r2SCAN run on BaYAgSe3 (Cmcm), +2% biaxial strain in the (001) plane, other dimensions held finished: mean distance to the nearest neighbour = 2.794 Å, shortest distance from Ag to its first shell of neighbours = 2.624 Å, longest distance from Ag to its first shell of neighbours = 2.671 Å
HSE06 run on MgCu2SiTe4 (I-42m) finished: lattice constant a = 6.151 Å, lattice constant c = 11.85 Å, density = 5.110 g/cm³, mean distance to the nearest neighbour = 2.585 Å
HSE06 run on GaTi₂N (#166) finished: bulk modulus = 175 GPa [measured: GaTi2N (hexagonal): bulk modulus 189 GPa (from compression to about 50 GPa)]
WC run on Lu3PdNi2 (P4/mmm) finished: density of states within about 0.2 eV of the Fermi level = 0.610 states/eV per atom